At the rev-vdW-DF2 level, CrSe2 (P-3m1) (+1.5% biaxial strain in the (0001) plane) shows a lattice constant a of 3.539 Å, a lattice constant c of 5.569 Å, a density of 5.773 g/cm³, a mean distance to the nearest neighbour of 2.489 Å, a shortest distance from Se to its first shell of neighbours of 2.489 Å and a longest distance from Se to its first shell of neighbours of 2.489 Å. Experimentally, unstrained CrSe2 (octahedral coordination, P-3m1) has a = 3.399, c = 5.915 Å.
According to HSE06@PBE, BaSnZr2O6 (P4/mmm) has a calculated band gap of 4.25 eV.
At the LDA (VWN) level, HP3-silicon(IV) sulfide shows a calculated smallest direct gap of 2.763 eV.
At the PBE level, ordered GaP0.5As0.5 (Ima2) shows a calculated band gap of 0.67 eV. In experiments on GaP0.5As0.5 (alloy, F-43m), the band gap is 2.05 eV.
According to PBE+U, ZrTi3O8 (P-4m2) (+1.5% uniaxial strain along [110], other dimensions held) has a calculated band gap of 2.53 eV.
At the SevenNet-0 (machine-learned potential) level, ZrMoN2 (P-6m2) shows a volume of 10.8 Å³/atom.
According to PBE, a sheet of HfMoSe2Te2 (remark: doubtful) has a net magnetic moment of 0.06 μB/atom.
At the PBEsol level, Pt2ZnSn (F-43m) (at 12 GPa) shows a lowest optical phonon at the zone centre (negative if imaginary) of 117.1 cm⁻¹.
At the PBE level, PdAuSn8 (C222) (at 4 GPa) shows a volume of 24.1 Å³/atom.
According to PBEsol, Ag2ZnPbS4 (I-42m) (+2.4% biaxial strain in the (100) plane, other dimensions held) has a calculated band gap of 0.00 eV.
At the PBEsol level, orthorhombic tridymite (silicon dioxide) (C2221) (+3% uniaxial strain along [010]) shows an energy relative to the unstrained cell of 2.697 meV/atom and a uniaxial stress, positive in tension of 1.980 GPa.
At the PBEsol level, La3Ir2 (R-3) shows a formation energy of -0.62 eV/atom.